Computed values

r2SCAN run on Ca-Pb compound CaPb3 (Pm-3m, No. 221), (221) surface finished: work function = 3.5 eV